First-principles data

- hexagonal VN [#187], Mn_N center: r2SCAN QTAIM atomic charge q(Mn) -0.35 e, Mn magnetic moment 0 Bohr magnetons, relaxation volume 9.4 Å³, minimum Mn-N distance 2.02 Å, minimum Mn-V distance 2.09 Å
- hexagonal NbN [#187], Mn diffusing by the vacancy mechanism, occupying the Nb lattice site, associated with a missing Nb atom: r2SCAN manganese Bader net charge in the minimum-energy state 1.07 e, Mn magnetic moment in the lowest-energy configuration 3.61 Bohr magnetons, ΔV_rel (ground state) -6.6 Å³, shortest Mn-N distance in the lowest-energy state 2.25 Å, shortest Mn-Nb distance in the lowest-energy state 2.81 Å
- orthorhombic RhSi [#62], Mn_Rh center: r2SCAN QTAIM atomic charge q(Mn) 0.55 e, Mn magnetic moment 2.97 Bohr magnetons, relaxation volume 0.2 Å³, minimum Mn-Si distance 2.43 Å, minimum Mn-Rh distance 2.75 Å
- orthorhombic TiSi [#62], Mn_i center: r2SCAN QTAIM atomic charge q(Mn) -0.74 e, Mn magnetic moment 0 Bohr magnetons, relaxation volume 15.1 Å³, minimum Mn-Ti distance 2.26 Å, minimum Mn-Si distance 2.28 Å